First-principles data

r²SCAN+rVV10 shifted to the HSE06 gap predicts that CsAuSeS2 [C2/c] has a calculated blueshift of the absorption onset from the bandgap of 0.26 eV, a lowest photon energy with direct absorption coefficient α_dir ≥ 10 μm⁻¹ of 3.31 eV, a coefficient of direct absorption for 589 nm light of 0.00 per μm and an ideal solar cell efficiency for a 0.5 μm thick absorber with direct absorption only of 7.3 %. DFT (r2SCAN) predicts that NiIr3Ga4 [I4/mmm] has a reflectance at 450 nm of 42 %, a reflectance at 550 nm of 52 %, a reflectance at 633 nm of 57 % and a reflectance at 650 nm of 57 %. DFT (r2SCAN) gives HfTiSb [P4/nmm] a magnitude of e²qQ/h at the Ti site of 13.0 MHz, a highest Ti NQR frequency of 2.78 MHz, a V_zz at the Sb nucleus of 0.60 ×10²¹ V/m², an antimony electric field gradient (EFG) asymmetry parameter of 0.00, a magnitude of e²qQ/h at the Sb site of 7.83 MHz and a highest Sb NQR frequency of 2.35 MHz. DFT (r2SCAN) gives Sc2Pt4GaAl [P4/mmm] a number of electrons in occupied 4p states per Ga atom of 2.4, a band center ε_4p − E_F of occupied Ga states of -4.07 eV, a number of electrons in occupied 3p states per Al atom of 2.4 and a band center ε_3p − E_F of occupied Al states of -4.18 eV. r²SCAN+U predicts that CaCo4O8 [C2/m] has a slope of E_g versus pressure of -3.5 meV/GPa, a calculated volumetric deformation potential of the energy gap of 0.69 eV, a calculated direct band gap deformation potential ∂E_g,dir/∂ln V of 0.64 eV, a d ln μ/d ln V of the magnetic moment μ of 1.50 and a modulus of hydrostatic compression of 196 GPa. DFT (r2SCAN) predicts that YCu4Ge2 [P42/mnm] has a DOS at the Fermi level of 0.39 per eV per atom. r²SCAN + spin-orbit coupling predicts that Hf2CoNi6 [C2/m] has a magnetocrystalline anisotropy energy per unit volume of 0.18 MJ/m³, a MCA energy of 0.12 meV per magnetic atom, a magnetocrystalline anisotropy field μ₀H_A of 1.9 T, a dimensionless magnetic hardness (κ) of 2.03, a theoretical maximum energy product of 11 kJ/m³ and a spin magnetization of 0.23 T. DFT (r2SCAN) predicts that SrCa2Cu2 [P4/mbm] has an average Sr Bader charge of 0.67 e, an average Ca Bader charge of 1.23 e and an average Cu Bader charge of -1.57 e.